Computed values

Compound  Functional  Remark  Activation energy including any defect formation (along [001]) [eV]  Activation energy including any defect formation (along [1-30]) [eV]  Activation energy in the easiest direction minus the bulk's [eV]  Activation energy in the easiest direction minus the bulk's, plus the segregation energy [eV]
Ge grain-boundary diffusion in fcc Rh along the Σ5 (310)[001] symmetric tilt boundary  RPBE  the same calculation in r2SCAN missed its lab check; may depend on the cell's width  1.72  1.61  -1.26  -1.84